compound	space group	system	theory	theoretical shear strength [GPa]	shear strain corresponding to the ideal shear strength [%]
Sc₂WCoOs₄B₂	P4/mbm, No. 127	plane: (0 0 1), along: 1 0 0	GGA-PBEsol	27.1	20